Computed values

1. LaCoAsN in No. 129, (100) surface plane, LaCoAsN termination above LaCoAsN: r2SCAN azimuthally averaged tensile surface stress -0.4 N/m
2. Hf3TiO8 in I-42m, interstitial O: r2SCAN with HSE06 band edges no-phonon line energy for electron trapping by the defect in charge state 0 2.59 eV, dFC (electron capture, initial charge state 0) 2.21 eV
3. SrCrF6 in C2/m, (100) surface, ending in F over 2 F: r2SCAN+U local moment on the chromium atoms nearest the surface 1.57 μ_B
4. NbO₂ in No. 12, (001) surface plane, O termination above Nb: r2SCAN surface energy γ 0.8 J m⁻²
5. Sc5WRu6 in Cmmm, (010) surface, ending in 2 Sc over 2 Ru: r2SCAN azimuthally averaged tensile surface stress 1.0 N/m
6. Mg3ZnO4 in Cm, Al on Mg's site, site 2a at 0.25 0 0.92, in the growth that favours it most: r2SCAN with HSE06 band edges defect formation energy E^f for a mid-gap Fermi level -0.91 eV
7. La4Co3MnO12 in P-1: r2SCAN formation enthalpy -2.7 eV/atom
8. Bi3TaO7 in P-1, Ti on Ta's site, site 1a at 0 0 0, in the growth that favours it most: r2SCAN with HSE06 band edges charge-state -1 formation energy (EF at the VB maximum) 1.80 eV, charge-state -2 formation energy (EF at the VB maximum) 5.05 eV